DFT results

Crystal & Symmetry & Method & Energy of formation [eV per atom] & experiment \\
\hline
4H-GaSe & - & PBE+D3 & -0.61 & GaSe (phase not stated): formation enthalpy = -161.2 kJ/mol \\
Pd2GeIn & C222 & DFT-PBEsol & -0.25 & - \\